Simulation summary

Calculations on NiSi (nickel silicide) (Fm-3m, no. 225) with LDA (remark: doubtful: it includes the strain energy of another functional's geometry) yield a ΔE (vs. P213 phase) of 493.8 meV/atom.
Calculations on CoSi (cobalt silicide) (Fm-3m, no. 225) with SCAN (remark: doubtful: it includes the strain energy of another functional's geometry) yield a ΔE (vs. P213 phase) of 813.8 meV/atom.
Calculations on FeSi (iron silicide) (Fm-3m, no. 225) with LAK (remark: not the ground state; doubtful: it includes the strain energy of another functional's geometry) yield a ΔE (vs. P213 phase) of 659.5 meV/atom.